bare TiN(100) slab, MoCl5 adsorbed on a full inhibitor layer of pentanenitrile (bound by BuCN → C5H8N* + ½ H2; 2.8 per nm²), 1.78 nm² cell | r2SCAN+rVV10 | smallest separation between an Mo atom of the molecule and an N atom of an inhibitor 2.22 Å | minimum Cl(molecule)–Ti(surface) distance 2.45 Å | height of the precursor Mo atom above the topmost heavy atom of the undisturbed layer -1.3 Å | net molecular charge in the adsorbed state (Bader partitioning) -1.21 e